Computed values

TASK predicts that SnTi2 (space group Pnma, #62) has a DOS within ~0.4 eV of EF of 0.854 states/eV per atom.